Computed values

At the ωB97M-V//r2SCAN+rVV10 level, hydroxylated monoclinic HfO2(-111) with 2.3 terminal OH, 2.3 bridging OH and 2.3 H2O per nm², with F2 adsorbed (undissociated, 0.76 molecules/nm²) (remark: not checked against measurements; at best metastable, as a reacted form is lower in r2SCAN+rVV10) shows an adsorption energy (negative if bound) of 0.16 eV.
According to rev-vdW-DF2, CF3COOH adsorbed on the clean C54 TiSi2(001) surface (undissociated, 0.64 molecules/nm²) (remark: not checked against measurements; the thin slab distorts; the surface is metastable, as it has a lower form) has an adsorption energy (negative if bound) of -2.44 eV.
At the r2SCAN+rVV10 level, HNMe2 adsorbed on bare In0.5Ga0.5As(110) (undissociated, 0.69 molecules/nm²) (remark: this method missed its lab check; the alloy is an ordered stand-in) shows an adsorption energy (negative if bound) of -1.46 eV.
According to optB88-vdW//rev-vdW-DF2, MoCp(CO)2(NO) adsorbed on Mo(110) precovered with 11.4 O per nm² (1.75 nm² cell) (remark: the same calculation in rev-vdW-DF2 missed its lab check on clean surfaces; the layer rearranges into a higher form than its reference, and a lower one may exist; the layer has a lower arrangement that the search missed) has an adsorption energy (negative if bound) of -3.00 eV.
According to RPBE-D3//r2SCAN+rVV10, MeOH adsorbed on bare Si0.5Ge0.5(100), with buckled dimers (p(2×2)) (undissociated, 0.82 molecules/nm²) (remark: the same calculation in r2SCAN+rVV10 missed its lab check; one random arrangement of the alloy) has an adsorption energy (negative if bound) of -0.77 eV.
According to r2SCAN+rVV10//rev-vdW-DF2, O2 adsorbed on Rh(111) with an Cl precoverage of 4.0 nm⁻² (simulation cell of 1.01 nm² in the surface plane) (remark: the same calculation in rev-vdW-DF2 missed its lab check on clean surfaces; the slab's lower magnetic state isn't used) has an adsorption energy (negative if bound) of -1.49 eV.
At the r2SCAN+rVV10//rev-vdW-DF2 level, HCHO adsorbed on HfN(100) exposing both Hf and N atoms (remark: the same calculation in rev-vdW-DF2 missed its lab check; the program warned about an electronic state) shows an adsorption energy (negative if bound) of -2.88 eV and a formation energy (against CH4(g), H2O(g) and H2(g)) of -0.27 eV.
At the r2SCAN+rVV10 level, SiF3 adsorbed on α-cristobalite SiO2(101) with 4.9 single silanols per nm² (coverage 0.61 per nm², intact) (remark: this method missed its lab check; at best metastable, as a reacted form is lower in r2SCAN+rVV10) shows an adsorption energy (negative if bound) of -0.53 eV.
At the r2SCAN+rVV10//rev-vdW-DF2 level, AlH3(N(CH3)3) adsorbed on Al-terminated RuAl(100) precovered with 2.5 acac per nm² (1.61 nm² cell, acac: acetylacetonate) (remark: the same calculation in rev-vdW-DF2 missed its lab check on clean surfaces) shows an adsorption energy (negative if bound) of -2.15 eV.
At the optB88-vdW//rev-vdW-DF2 level, AlCl adsorbed on NiAl(110) exposing both Al and Ni atoms (remark: the same calculation in rev-vdW-DF2 missed its lab check) shows an adsorption energy (negative if bound) of -2.26 eV and a formation energy (against Al(s), HCl(g) and H2(g)) of -2.06 eV.
According to r2SCAN+rVV10, HfCp2Me2 adsorbed on Si(100)-(2×1), with one Cl on each dimer atom (undissociated, 0.85 molecules/nm²) (remark: not checked against measurements; at best metastable, as a reacted form is lower in r2SCAN+rVV10) has an adsorption energy (negative if bound) of -0.52 eV.
At the r2SCAN+rVV10 level, TaF5 adsorbed on the hydroxylated (0001) surface of α-Al2O3, with 15.3 bridging OH groups per nm² (undissociated, 0.73 molecules/nm²) (remark: not checked against measurements; counts from the monomer, though the vapour can be largely dimers; a bond of the surface opens) shows an adsorption energy (negative if bound) of -2.01 eV.